r2SCAN on HSE06 geometries gives a Si–vacancy defect pair (SiN–VN) in β-Si3N4 in P6_3/m, #176 (charge -1, spin 1/2, on the N site with 3 Si at a mean 1.74 Å and the N site with 3 Si at a mean 1.74 Å, about C1 symmetry, nucleus: N with 3 Si at 1.71 to 1.76 Å, 1.76 Å from the atom with the most spin) (remark: this charge is never the stable one) an e²Qq/h (¹⁴N) of -2.50 MHz and a Voronoi atomic spin population ρ of 0.023 electrons.
r2SCAN on HSE06 geometries gives an O–vacancy defect pair (ON–VGa) in wurtzite GaN (charge 0, spin 1, about Cs symmetry, nucleus: N with 3 Ga at 1.87 to 1.88 Å, 3.44 Å from the atom with the most spin) (remark: the ground state is unsure) an e²Qq/h (¹⁴N) of -0.66 MHz and a Voronoi atomic spin population ρ of 0.199 electrons.
hybrid DFT (HSE06) predicts that a N–vacancy defect pair (NO–VO) in monoclinic HfO2 (charge 0, spin 1/2, on the O site with 4 Hf at a mean 2.20 Å and the O site with 3 Hf at a mean 2.08 Å, about C1 symmetry, nucleus: N with 4 Hf at 2.08 to 2.20 Å, part of the defect, 4.38 Å from the atom with the most spin) (remark: the sign means little, as η is near 1) has an e²Qq/h (¹⁴N) of 0.70 MHz and an asymmetry parameter η of 0.99.
PBEsol on HSE06 geometries gives Fe on Si's site in Si2N2O in Cmc21 (charge -1, spin 5/2, about C1 symmetry, nucleus: N with 2 Si at 1.67 to 1.68 Å and 1 Fe at 1.89 Å, 1.89 Å from the atom with the most spin) (remark: the sign means little, as η is near 1) an e²Qq/h (¹⁴N) of -0.93 MHz.
r2SCAN on HSE06 geometries predicts that a N vacancy (VN) in w-AlN (charge +2, spin 1/2, about C3v symmetry, nucleus: N with 4 Al at 1.82 to 1.93 Å, 3.17 Å from the atom with the most spin, mean of 3 alike) has an e²Qq/h (¹⁴N) of 0.36 MHz and a Voronoi atomic spin population ρ of 0.018 electrons.
r2SCAN on HSE06 geometries predicts that C on O's site next to N on O's site in alpha-Al2O3 in R-3c (charge 0, spin 1/2, about C1 symmetry, nucleus: N with 1 C at 1.54 Å and 3 Al at 1.84 to 1.95 Å, part of the defect, 1.54 Å from the atom with the most spin) has an e²Qq/h (¹⁴N) of 4.26 MHz and a Voronoi atomic spin population ρ of 0.079 electrons.
r2SCAN on HSE06 geometries predicts that a N–vacancy defect pair (NC–VC) in 3C-SiC in F-43m, #216 (3C polytype, charge 0, spin 1/2, about Cs symmetry, nucleus: N with 3 Si at 1.79 to 1.80 Å, part of the defect, 3.63 Å from the atom with the most spin) has an e²Qq/h (¹⁴N) of -2.00 MHz and a Voronoi atomic spin population ρ of -0.005 electrons.
r2SCAN on HSE06 geometries predicts that a vacancy of B next to a vacancy of N in BN in F-43m (charge -1, spin 1/2, about Cs symmetry, nucleus: N with 3 B at 1.51 to 1.52 Å, with the most spin) has an e²Qq/h (¹⁴N) of 1.85 MHz and a Voronoi atomic spin population ρ of 0.572 electrons.